Crystal  Space group  Case  Method  Remark  Result
amorphous SiO2 with 4.1 OH per nm²  -  reaction O-H* + (O)2Hf(C5H5)(NMe2)* → (O)3Hf(C5H5)* + HNMe2 (later ligand exchange; following O-H* + HfCp(NMe2)3 → O-Hf(C5H5)(NMe2)2* + HNMe2 and then O-H* + O-Hf(C5H5)(NMe2)2* → (O)2Hf(C5H5)(NMe2)* + HNMe2; the grafted Hf is bonded to two O of the surface), 1.45 nm² cell  r2SCAN+rVV10  this method missed its lab check on barriers; a lower path may exist; may be largely strain; one patch of a glass that a learned potential made  activation energy barrier (Ea) 2.36 eV; energy barrier of the reverse surface reaction, from adsorbed products 3.44 eV
monoclinic HfO2  P21/c  Ni on Hf's site, charge -1, spin 1/2, about C1 symmetry, nucleus: O with 3 Hf at 2.13 to 2.30 Å and 1 Ni at 2.22 Å, 2.22 Å from the atom with the most spin  r2SCAN on HSE06 geometries  the ground state is unsure  nuclear quadrupole coupling constant of ¹⁷O -2.56 MHz; N↑ − N↓ in the atom's Voronoi cell -0.012 electrons
InGaZnO4 in the amorphous state  -  O atom (neighbours Ga at 1.82 Å (which has 4 O), Zn at 1.98 Å (4 O), In at 2.10 Å (5 O)), non-defective cell, melt-quench realization 6, spectrum broadened by 1 eV, photon energies calibrated using the experimental ZnO peak  r2SCAN with a full core hole  such values missed their lab check; a learned potential made the glass  X-ray absorption onset E_onset at the O K edge (0.25 Mb criterion) 532.05 eV; centroid energy of the O K-edge absorption spectrum between 528 and 548 eV 538.49 eV; 1st peak energy in O K-XANES (of 3 peaks) 535.1 eV; O K-edge absorption peak energy (2nd of 3 peaks) 537.2 eV; energy of the 3rd of 3 absorption maxima at the oxygen K edge 539.8 eV
surface reaction NbI5* + Si* → NbI4* + SiI* on the Si-terminated NbSi2(10-12) surface  -  -  rev-vdW-DF2  this method puts whole depositions too far uphill; the surface itself rearranges; a pose with a barely broken bond is lower  ΔEr (each adsorbed species calculated separately) -1.19 eV